{"compound": "near-interface C interstitial in nitrided SiO2/4H-SiC on the polar faces", "system": "2.2 Å into the amorphous SiO2 from interface 2, the C face, (000-1), of 4H-SiC against nitrided SiO2, bonded to 1 O + 1 Si at charge +2, bonded to 1 O + 2 Si at charge -2", "method": "hybrid DFT (HSE06)", "remark": "one site in one model; this method missed its lab check", "isotropic O-17 hyperfine coupling constant of the atom with the largest spin density, charge state +1 [MHz]": -28.8}